First-principles data

[HSEsol] Zn3S2Se (space group P3m1): computed smallest valence-to-conduction band gap at the same k-point = 2.669 eV
[PW91] HFeSe2 (space group Pnnm), with +0.8% equibiaxial strain parallel to (001) in the ordered crystal's frame (remark: doubtful: the average over energy may be far from the value at the Fermi level itself, and can even change the other way): density of states within about 0.4 eV of the Fermi energy = 0.566 states/eV per atom, spin polarization P close to the Fermi level = -11.13 %
[LDA] VSn3S8 (space group P-3m1), sheet, 2 layers (remark: doubtful: the cells may differ in a second way, such as a distortion that only some of them made, so their differences needn't come from the stated change): vacuum work function = 6.2 eV
[LDA] MgCdGe2As4 (space group I-4): B_0 = 62 GPa
[LDA] ScInAlN3 (space group P3m1), C-on-N substitution (C_{N}) (site 5 of 6), substitution level 1/24 (remark: doubtful: it includes the strain energy of another functional's geometry): substitutional energy = 5.1 eV
[MACE-MPA-0 (machine-learned potential)] (11-20)-oriented SnSi2Ge3 surface (space group P3m1), d_slab = 4.1 Å, hydrogen termination: surface energy referenced to the bulk and molecular H2 = 0.145 J m⁻²
[PET-OMat-S (machine-learned potential)] (11-20)-oriented CdZnO2 surface (space group R3m), film thickness 5.0 Å: E_surf = 0.7 J m⁻²
[PW91] GeSi5 (space group P3m1) (remark: doubtful: it includes the strain energy of another functional's geometry): heat of formation = 0.0 eV per atom